Computed values

Within r2SCAN meta-GGA, the yttrium molybdenum carbide Y₂Mo₂C₃ (space group C2/m) is found to have a Mo–C nearest-neighbor distance of 2.06 Å and an Y–C nearest-neighbor distance of 2.45 Å. Within r2SCAN meta-GGA, AlB2-type CaGa₂ is found to have a worst-axis ρ0λ of 16.6 ×10⁻¹⁶ Ω m².